DFT results

| Crystal | Space group | Case | Theory | Work function [eV] |
|---|---|---|---|---|
| Sr3Co2Ni4P6 | Immm | (011) facet | DFT-r2SCAN | 3.80 |
| TaRu3B | Pm-3m | (211) surface | DFT-r2SCAN | 4.50 |